Calculated properties

Task: estimate the DFT (r2SCAN) result for SrMgZn2In2 (P-3m1).
Answer: mean atoms-in-molecules (AIM) basin volume for Sr 21.0 Å³, mean atoms-in-molecules (AIM) basin volume for Mg 7.4 Å³, mean atoms-in-molecules (AIM) basin volume for Zn 24.3 Å³ and mean atoms-in-molecules (AIM) basin volume for In 32.5 Å³

Q: What does DFT (r2SCAN) give for Ca2NiN2 (I4/mmm)?
A: The mean atoms-in-molecules (AIM) basin volume for Ca is 12.6 Å³, the mean atoms-in-molecules (AIM) basin volume for Ni is 18.0 Å³ and the mean atoms-in-molecules (AIM) basin volume for N is 16.7 Å³.

Q: What does DFT (r2SCAN) give for Y6SbAs3P2 (C2/m)?
A: The mean atoms-in-molecules (AIM) basin volume for Y is 15.6 Å³, the mean atoms-in-molecules (AIM) basin volume for Sb is 38.5 Å³, the mean atoms-in-molecules (AIM) basin volume for As is 34.0 Å³ and the mean atoms-in-molecules (AIM) basin volume for P is 32.6 Å³.

Q: What does DFT (r2SCAN) give for La6GaSi2 (Immm)?
A: The mean atoms-in-molecules (AIM) basin volume for La is 29.6 Å³, the mean atoms-in-molecules (AIM) basin volume for Ga is 38.0 Å³ and the mean atoms-in-molecules (AIM) basin volume for Si is 28.6 Å³.

Task: estimate the DFT (r2SCAN) result for Mg8Ga2Al (Immm).
Answer: mean atoms-in-molecules (AIM) basin volume for Mg 8.6 Å³, mean atoms-in-molecules (AIM) basin volume for Ga 49.3 Å³ and mean atoms-in-molecules (AIM) basin volume for Al 58.6 Å³

Q: What does DFT (r2SCAN) give for MgPdSn (Pnma)?
A: The mean atoms-in-molecules (AIM) basin volume for Mg is 7.1 Å³, the mean atoms-in-molecules (AIM) basin volume for Pd is 25.1 Å³ and the mean atoms-in-molecules (AIM) basin volume for Sn is 28.3 Å³.

Q: What does DFT (r2SCAN) give for ScTi6Sn4 (R-3m)?
A: The mean atoms-in-molecules (AIM) basin volume for Sc is 13.1 Å³, the mean atoms-in-molecules (AIM) basin volume for Ti is 13.7 Å³ and the mean atoms-in-molecules (AIM) basin volume for Sn is 30.4 Å³.

Q: What does r²SCAN+rVV10 give for Rb2CaInBr5 (Cmc2_1)?
A: The mean atoms-in-molecules (AIM) basin volume for Rb is 29.1 Å³, the mean atoms-in-molecules (AIM) basin volume for Ca is 13.9 Å³, the mean atoms-in-molecules (AIM) basin volume for In is 34.4 Å³ and the mean atoms-in-molecules (AIM) basin volume for Br is 42.7 Å³.

Task: estimate the r²SCAN+rVV10 result for Rb3CePu3S8 (R-3m).
Answer: mean atoms-in-molecules (AIM) basin volume for Rb 28.6 Å³, mean atoms-in-molecules (AIM) basin volume for Ce 19.3 Å³, mean atoms-in-molecules (AIM) basin volume for Pu 20.4 Å³ and mean atoms-in-molecules (AIM) basin volume for S 33.5 Å³

Task: estimate the DFT (r2SCAN) result for TbCo4B4 (P4_2/nmc).
Answer: mean atoms-in-molecules (AIM) basin volume for Tb 13.5 Å³, mean atoms-in-molecules (AIM) basin volume for Co 10.1 Å³ and mean atoms-in-molecules (AIM) basin volume for B 8.1 Å³

Q: What does r²SCAN+U give for NpVF6 (Fm-3m)?
A: The mean atoms-in-molecules (AIM) basin volume for Np is 17.4 Å³, the mean atoms-in-molecules (AIM) basin volume for V is 10.0 Å³ and the mean atoms-in-molecules (AIM) basin volume for F is 17.0 Å³.

Task: estimate the DFT (r2SCAN) result for LaThTaN4 (I4mm).
Answer: mean atoms-in-molecules (AIM) basin volume for La 19.0 Å³, mean atoms-in-molecules (AIM) basin volume for Th 18.9 Å³, mean atoms-in-molecules (AIM) basin volume for Ta 9.3 Å³ and mean atoms-in-molecules (AIM) basin volume for N 13.9 Å³